Calculated properties

We ran BLYP+D3(BJ) on GaAl₂P₃(100) surface (space group Imm2) (5.8 Å film) (remark: doubtful: it includes the strain energy of another functional's geometry) and found that its E_surf is 1.3 J/m2. When AlN(10-10) surface (5.4 Å film) is calculated with MS2 (remark: doubtful: it includes the strain energy of another functional's geometry), the E_surf is 2.1 J/m2.